DFT results

formula	symmetry	experiment	theory	heat of formation [eV atom⁻¹]
rock salt TiN	-	formation enthalpy -338 kJ/mol (cubic, 298 K)	RPA@r²SCAN	-1.8
NbMo2Si6	C222	-	r²SCAN+rVV10	-0.5